First-principles data

## SnGe7 (R3)
vdW-DF3-opt1 results
density of states N(E) averaged over approximately EF ± 0.2 eV: 0.250 states/eV per atom

## PbRb2As2 (Ibam)
PET-OMat-S (machine-learned potential) results
θD from elastic constants: 97.52 K

## ScRhZn3Cd (R3m)
SCAN results
remark: doubtful: it includes the strain energy of another functional's geometry
formation energy: -0.43 eV per atom

## TlK2RbBr4 (P2/m)
DD-RSH-CAM results
computed VBM–CBM gap: 6.20 eV

## CuCo2Nb (P4/mmm)
PBEsol results
V/N: 11.9 Å³ per atom

## TiGeSi2O8 (Immm), (001)-plane biaxial strain: -0.8%
HSE06 results
computed Eg^dir: 3.531 eV

## La2EuCaMg2 (I4/mmm)
HSE06 results
computed VBM–CBM gap: 0.00 eV

## Hf3CN (R3m)
PBEsol results
lowest zone-center optical phonon frequency (negative if imaginary): 86.18 cm⁻¹
ab-plane electron-phonon resistivity at 300 K: 74.37 μΩ-cm
c-axis ρe-ph at 300 K: 96.78 μΩ-cm
e-ph coupling constant: 0.901
electronic mean free path at T = 300 K: 2.652 nm

## AlScPAs (R3m)
PBEsol results
lowest zone-center optical phonon frequency (negative if imaginary): 19.14 cm⁻¹
mean electronic dielectric constant ε∞: 9.378
polarization-averaged long-wavelength refractive index: 3.062

## Pd2BaP2 (P4/mmm)
PET-OMat-S (machine-learned potential) results
formation energy: -0.80 eV per atom

## AlTe (R-3m), initial symmetry C2/m
HSE06+D3(BJ) results
remark: doubtful: it includes the strain energy of another functional's geometry
total energy with respect to the R3m structure: 2.72 meV per atom

## BCl3 (P6_3/m), under 4 GPa pressure
PBEsol+D3 results
remark: without LO-TO splitting
highest Γ-point phonon frequency: 945 cm⁻¹

## SrNiRuGe2 (I-4m2)
r2SCAN results
remark: without LO-TO splitting
highest Γ-point phonon frequency: 284 cm⁻¹

## MoTaNb2 (C2/m)
PET-MAD-S 1.6 (machine-learned potential) results
formation energy: -0.04 eV per atom

## Sc2Te2O6ClF (Pm)
SevenNet-l3i5+D3(BJ) (machine-learned potential) results
remark: without LO-TO splitting
highest Γ-point phonon frequency: 821 cm⁻¹

## Al2Ru (Fddd), +1.5% uniaxial strain parallel to [010]
MACE-MPA-0 (machine-learned potential) results
V/N: 14.0 Å³ per atom

## inverse Heusler GaNiMn2 (F-43m)
PET-OMat-S (machine-learned potential) results
lowest zone-center optical phonon frequency (negative if imaginary): 197.8 cm⁻¹

## Zn3Hg2Cd3S8 (P3m1), under 3 GPa pressure
PET-MAD-S 1.6+D3(BJ) (machine-learned potential) results
V/N: 22.0 Å³ per atom

## CsLaTe2 (R-3m)
SCAN results
remark: doubtful: it includes the strain energy of another functional's geometry
formation energy: -1.69 eV per atom

## PdRb2H6 (Fm-3m)
PBEsol+DMFT results
computed VBM–CBM gap: 3.39 eV

## CuZrGe (P-62m)
PBEsol results
intrinsic resistivity at 300 K: 122.8 μΩ-cm

## NbTaMg4N6 (C2)
PBEsol results
remark: doubtful: the cell and its end members may not have kept one structure
ΔE_mix vs. C2/m Mg2TaN3 and C2/m Mg2NbN3: 0.252 meV per atom

## Pd2CuV (I-4m2)
MACE-MPA-0 (machine-learned potential) results
c44: 94.33 GPa
VRH Poisson's ratio: 0.325
vL (polycrystal): 5.127 km/s
transverse wave speed cT in a polycrystalline solid: 2.608 km/s
θD from elastic constants: 360.7 K

## PbBa2F6 (Immm), (010)-plane biaxial strain: -0.8%
optB88-vdW results
V/N: 18.7 Å³ per atom